Task: estimate the Boltzmann equation in r2SCAN result for SrCaCoN2 (C2/m) (remark: without scattering by spins).
Answer: ratio of the lattice thermal conductivity in r2SCAN at 300 K in the best direction to that in the worst 1.9, lattice thermal conductivity in r2SCAN at 300 K in the worst direction 4.44 W/(m K) and mean lattice thermal conductivity at 300 K by the Boltzmann equation in r2SCAN 6.72 W/(m K)

Task: estimate the Boltzmann equation in r2SCAN result for ordered Mg<sub>0.75</sub>Cd<sub>0.25</sub>Se<sub>0.125</sub>S<sub>0.875</sub> (I4/mmm).
Answer: ratio of the lattice thermal conductivity in r2SCAN at 300 K in the best direction to that in the worst 1.1, lattice thermal conductivity in r2SCAN at 300 K in the worst direction 4.16 W/(m K), mean width of the phonons, as a share of their frequency, in r2SCAN at 300 K 3.4 % and mean lattice thermal conductivity at 300 K by the Boltzmann equation in r2SCAN 4.33 W/(m K)

Task: estimate the Boltzmann equation in r2SCAN result for Sc<sub>2</sub>PdB<sub>3</sub>C<sub>3</sub>Bi (P3) (remark: without scattering by electrons).
Answer: ratio of the lattice thermal conductivity in r2SCAN at 300 K in the best direction to that in the worst 27.6 and lattice thermal conductivity in r2SCAN at 300 K in the worst direction 1.02 W/(m K)

Task: estimate the Boltzmann equation in r2SCAN result for Mg6Se5S (C2/m).
Answer: ratio of the lattice thermal conductivity in r2SCAN at 300 K in the best direction to that in the worst 1.2, lattice thermal conductivity in r2SCAN at 300 K in the worst direction 4.69 W/(m K), mean width of the phonons, as a share of their frequency, in r2SCAN at 300 K 3.2 % and mean lattice thermal conductivity at 300 K by the Boltzmann equation in r2SCAN 5.13 W/(m K)